Simulation summary

## Pt2HfGe2 [I4/mmm]
DFT-HSE06 results
electronic DOS in a window of about ±0.2 eV centered on the Fermi energy: 0.321 states/eV per atom